Compound	Symmetry	Case	Functional	Remark	Result
Ga3Cu3SiSe8	P-4	Ga-site Sn, site 2g at 0 0.5 0.74	r²SCAN with HSE06 band edges	-	PL FWHM (300 K, hole capture, initial charge 0) 0.28 eV
C15 Laves phase Rh2Ba (100)	-	half a plane of Rh termination above Ba	r2SCAN meta-GGA	-	tensile surface stress τ averaged over in-plane directions 1.1 N/m
SbAs3Se6	P21/m	H at an interstitial site, in the growth that favours it most	r²SCAN+rVV10 with HSE06 band edges	-	formation energy (EF = Eg/2) 1.12 eV
Hf1.25Sc3.75Ga3	P63/mcm	randomly mixed alloy	r2SCAN meta-GGA	-	alloy mixing energy E_mix 2.1 meV/atom; ΔH_mix/[x(1 − x)] 0.018 eV per shared site; net spin moment ms 0.00 μB per atom; ρ 6.09 g/cc; (V − V_Vegard)/V_Vegard -0.6 %
barium vanadium nitride Ba2VN3	Cmce	(010) facet, Ba termination above N	r2SCAN meta-GGA	-	tensile surface stress τ averaged over in-plane directions 1.7 N/m
RbAuSe	Cmcm	Au vacancy	r²SCAN+rVV10 with HSE06 band edges	-	(-/0) acceptor level above the valence band 0.61 eV; (-/0) acceptor level below the conduction band 2.05 eV
Mg3HgS4	P-43m	Li on Hg's site, in the growth that favours it most	r²SCAN with HSE06 band edges	-	formation energy (EF = Eg/2) 0.51 eV
delta′-strontium metasilicate	-	O-site N, site 4e at 0.32 0.06 0.54, in the growth that favours it most	r²SCAN with HSE06 band edges	-	formation energy (EF = Eg/2) 1.24 eV
platinum tin sulfide Pt2SnS6	C2/m	S-site F, site 4i at 0.33 0 0.9	r²SCAN+rVV10 with HSE06 band edges	-	zero-phonon transition energy for electron capture by the q = +1 defect 0.97 eV; Franck–Condon shift for electron capture at charge +1 0.71 eV; mean phonon energy ħω for electron capture at q = +1 17 meV; lower bound on the Huang–Rhys factor S for electron capture in charge state +1 40.6; configuration-coordinate crossing-point barrier for electron capture by the +1 charge state 0.03 eV
Zr3TiBi2	Immm	(011) surface, ending in Zr over Zr and Zr	r2SCAN meta-GGA	-	workfunction 3.61 eV
BaRu6O12	P4/n	neutral Ru vacancy, site 8g at 0.08 0.6 0.25, Ru-rich	r2SCAN meta-GGA	-	formation energy before geometry optimization 4.24 eV; change in total magnetic moment 2 μB
Mn0.5Ca1.5SiO4	Pnma	random alloy	HSE06 hybrid DFT	-	calculated bandgap 4.38 eV
aluminum titanate (110)	Cmc21	2 O termination above O	r2SCAN meta-GGA	-	displacement of surface oxygen atoms away from the middle of the slab -0.04 Å
Sc2GeS	R-3m	-	r2SCAN meta-GGA	-	average volume per atom 19.5 Å³/atom
defect-spinel aluminium sulfide	-	Al-on-S antisite defect, site 16h at 0 0.02 0.41	r²SCAN with HSE06 band edges	further charges may be stable	(+/3+) transition level above the valence band 1.51 eV; (+/3+) transition level below the conduction band 1.07 eV; (-/+) transition level above the valence band 2.50 eV; (-/+) transition level below the conduction band 0.09 eV
copper rhodium oxide CuRh2O4	I41/amd	neutral Cu-site vacancy, Cu-rich	r2SCAN meta-GGA	-	ΔEf 1.54 eV
BeAg2SiSe4	I-4	Ag-site vacancy, site 2c at 0 0.5 0.25, in the growth that favours it most	r²SCAN with HSE06 band edges	-	E_form at the VBM (q = 0) 0.91 eV; E_form at the VBM (q = -1) 1.00 eV
cuprite copper(I) oxide	-	O-site Cl adjacent to O-site Cl	HSE06 hybrid DFT	-	(+/2+) double donor level above the valence band 0.49 eV; (+/2+) double donor level below the conduction band 1.54 eV; (0/+) donor level above the valence band 0.64 eV; (0/+) donor level below the conduction band 1.39 eV; (-/0) acceptor level above the valence band 1.27 eV; (-/0) acceptor level below the conduction band 0.77 eV
Ba2LaNb0.25Bi0.75O6	C2/m	randomly mixed alloy	HSE06 hybrid DFT	-	calculated bandgap 3.70 eV
cadmium zinc tin arsenide CdZnSn2As4	I-4	(001) facet, half a plane of As termination above ZnSn, from the bulk band edges	r²SCAN+rVV10	-	IP 5.11 eV
Ba2CaWO6	I4/m	(110) surface, ending in O over CaWO2, from the bulk band edges	HSE06 hybrid DFT	-	electron affinity 2.19 eV
InRhO3	R-3c	random alloy	r2SCAN meta-GGA	-	alloy mixing energy E_mix 50.6 meV/atom; ΔH_mix/[x(1 − x)] 0.506 eV per shared site; ρ 7.58 g/cc; (V − V_Vegard)/V_Vegard 0.1 %
lithium orthoniobate	P2/c	Nb-on-Li antisite defect, site 2e at 0 0.09 0.25	DD-RSH-CAM	-	(3+/4+) transition level above the valence band 4.14 eV; (3+/4+) transition level below the conduction band 2.90 eV; (2+/3+) triple donor level above the valence band 4.32 eV; (2+/3+) triple donor level below the conduction band 2.73 eV; (+/2+) double donor level above the valence band 4.64 eV; (+/2+) double donor level below the conduction band 2.40 eV
Zn3Ba2As2O2 (101)	I4/mmm	As termination above Zn, from the bulk band edges	HSE06 hybrid DFT	-	IP 4.03 eV